| Crystal | System | Method | Remark | ΔG‡ at 25 °C (maximum rise in G from the reactants or any prior minimum) [kJ/mol] |
|---|---|---|---|---|
| water attack on cluster-modeled SiGe (Si(GeH$_3$)(OH)$_2$-GeH$_3$) with Si-Ge bond rupture in aqueous solution | no further explicit waters, etchant at 1 mol/L, an alternative to the lowest path found, direct path with no adduct | PBE0-D3(BJ)/SMD//B3LYP-D4 | this method missed its lab check; ωB97M-V's barriers for Ge and SiGe are far above those from measured etch rates | 129.5 |